Calculated properties

Crystal  Symmetry  Case  Method  Remark  Result
CuGa3As2Te2  P-4m2  (114) surface  r2SCAN  on (114), C next to Ga, O to As  E$_a$(CO$_2$(g) dissociative adsorption, r2SCAN) 2.238 eV
tetragonal WSi2  I4/mmm  (001) surface  r2SCAN  on (001), C next to W, O to Si  E$_a$(CO$_2$(g) dissociative adsorption, r2SCAN) 0.479 eV; r2SCAN CO$_2$* dissociation barrier 1.47 eV; r2SCAN transition-state energy for CO$_2$ dissociation 0.48 eV
Ca3Cu4Sn4  Immm  (121) surface  r2SCAN  on (121)  E$_a$(CO$_2$(g) dissociative adsorption, r2SCAN) 0.00 eV
zinc-blende GaSb (110) surface  -  -  r2SCAN  on (110), C next to Ga, O to Ga and Sb  E$_a$(CO$_2$(g) dissociative adsorption, r2SCAN) 1.75 eV; adsorption energy ΔE$_{ads}$ of CO$_2$ dissociated into neighboring fragments, calculated with r2SCAN 0.97 eV
CaNiN (001) surface  P4$_2$/mmc, tetragonal  -  r2SCAN  on (001), with the saddle 0.36 eV below the gas  E$_a$(CO$_2$(g) dissociative adsorption, r2SCAN) 0.00 eV
Hf2Sb3Te  Cm  (010) surface  the study of a molecule's splitting in DFT (r2SCAN, on a path from the gas that only a learned potential relaxed)  on (010)  E$_a$(CO$_2$(g) dissociative adsorption, r2SCAN) 0.00 eV
MgSc$_6$S$_8$ (100) surface  Fm$\bar{3}$m, cubic  -  r2SCAN  on the ScS side of (100), with the saddle 0.31 eV below the gas  E$_a$(CO$_2$(g) dissociative adsorption, r2SCAN) 0.00 eV
ScFe$_6$Sn$_6$ (10$\bar{1}$0) surface  P6/mmm, hexagonal  -  r2SCAN  on the ScFe2Sn2 side of (10−10), with the saddle 1.13 eV below the gas  E$_a$(CO$_2$(g) dissociative adsorption, r2SCAN) 0.00 eV
Ni3ZnB2  C2/m  (0 0 1) slab  r2SCAN  on (001), C next to Ni, O to Zn  E$_a$(CO$_2$(g) dissociative adsorption, r2SCAN) 0.228 eV